First-principles data

InLiO (space group P4/mmm, no. 123), under an applied pressure of 2.5 GPa
functional: DFT (PBEsol)
change in volume: -3.150 %

KGeBiBr2 (space group P-6m2, no. 187), under an applied pressure of 1.5 GPa
functional: DFT (PBE)
lattice constant a: 4.854 Å
lattice constant c: 9.062 Å
density: 4.315 g/cm³
mean distance to the nearest neighbour: 2.880 Å
mean distance from the Bi site to its 3 nearest neighbours: 2.802 Å

CsKAgSbCl6 (space group F-43m, no. 216)
functional: PET-OMAD-S (machine-learned potential)
volume: 29.2 Å³ per atom

Co3Au3Sn2 (space group P-6m2, no. 187), +1.5% isotropic strain within the (0001) plane
functional: PW91
density of states within about 0.2 eV of the Fermi level: 1.025 states/eV per atom
spin polarisation near the Fermi level: -56.25 %
largest spin moment on one atom: 1.144 μB

Ga2AlP2As (space group P3m1, no. 156)
functional: revPBE
computed band gap: 1.58 eV

Hg3Zn2Se2Te3 (space group R3m, no. 160)
functional: DFT (PBE)
volume: 31.4 Å³ per atom

ordered Ga0.75In0.25N (space group P-43m, no. 215)
functional: DFT (PBEsol)
hole mass (harmonic mean over directions): 0.278 m_e
shear modulus (Hill average): 87.55 GPa
Young's modulus (Hill average): 224.4 GPa
elastic constant C11: 239.8 GPa
elastic constant C12: 137.3 GPa

ordered Sn0.125Si0.375Ge0.5 (space group P-4m2, no. 115), [001] axis strained uniaxially by +0.8%
functional: DFT (PBE)
lattice constant a: 4.052 Å
lattice constant c: 11.60 Å
density: 4.301 g/cm³
mean distance to the nearest neighbour: 2.470 Å
shortest distance from Ge to its first shell of neighbours: 2.443 Å
longest distance from Ge to its first shell of neighbours: 2.624 Å